Computed values

[PBE+D3] eta2-AlCu, C2/m before relaxation (remark: doubtful: it includes the strain energy of another functional's geometry): energy relative to the P-1 structure = 1.22 meV/atom